| Formula | Symmetry | Theory | Bulk modulus [GPa] |
|---|---|---|---|
| TlPtBiO6 | P312 | MACE-MPA-0 (machine-learned potential) | 85 |